First-principles data

With r2SCAN meta-GGA, we obtain for a Zn atom (neighbours O at 1.95, 1.97 and 1.98 Å; nearest metal Zn at 2.69 Å; 1.92 Å from the defect) at an O vacancy (charge +1; the missing O was bonded to 2 In and 2 Zn; nearest metals Zn at 1.9 Å, In at 2.2 Å, In at 2.3 Å, Zn at 2.5 Å and Zn at 3.2 Å) in amorphous InGaZnO4 cooled from the melt at 270 K/ps (remark: a learned potential made the glass; this form is never the stable one in HSE06) a s-orbital spin population in the atom's PAW sphere of 0.032 electrons, an α minus β p-electron population in the atom's PAW sphere of 0.032 electrons and a d-orbital spin population in the atom's PAW sphere of 0.006 electrons.
Calculations on the reaction O-[C3H9Si]* + SiH(NMe2)3 → O-SiH(NMe2)2* + [C3H9Si]NMe2 (SiH(NMe2)3 = tris(dimethylamino)silane) at a full inhibitor layer of (dimethylamino)trimethylsilane (bound by SiMe3(NMe2) + H* → SiC3H9* + C2H7N; 2.8 per nm²) on a-SiO2 slab with 4.1 surface OH per nm² (supercell area 1.45 nm², p_gas = 10 Pa) with transition-state theory on optB88-vdW//r2SCAN+rVV10 (remark: not checked against measurements; one patch of a glass that a learned potential made; the slab has a lower form; with estimated vibrations) yield a log10[k(250 °C)/s⁻¹] for the adsorbed precursor state reacting of -16.2.
With r2SCAN on r2SCAN+rVV10 geometries, we obtain for a substrate-free HfO2 film with a thickness of 6 cation layers, cut parallel to the (010) plane of the polar Pca21 crystal (2 × 1 surface unit cell, both faces bare, polar direction [001]) (remark: not checked against measurements) a γ_surf (mean of both faces) of 1.90 J/m², a total energy relative to the bulk m-phase (P21/c) of 582.6 meV per cation, an energy of the parent bulk crystal relative to the bulk monoclinic (P21/c) phase of 61.7 meV per cation and an abs(E_vac(top face) − E_vac(bottom face)) of 0.03 eV.